First-principles data

| Compound | System | Method | Remark | E_elec(products) − E_elec(reactants) [eV] | Reaction free energy at 200 °C with each gas at 1 bar [eV] | Reaction free energy at 300 °C with each gas at 1 bar [eV] | Reaction free energy at 400 °C with each gas at 1 bar [eV] |
|---|---|---|---|---|---|---|---|
| the reaction Ru(C6H6)(chd)(g) + 12 NH3(g) → Ru(s) + 12 HCN(g) + 19 H2(g) | chd: 1,3-cyclohexadiene | r²SCAN+rVV10//rev-vdW-DF2 | this method missed its lab check, putting depositions too far uphill | 27.60 | 11.51 | 9.07 | 6.58 |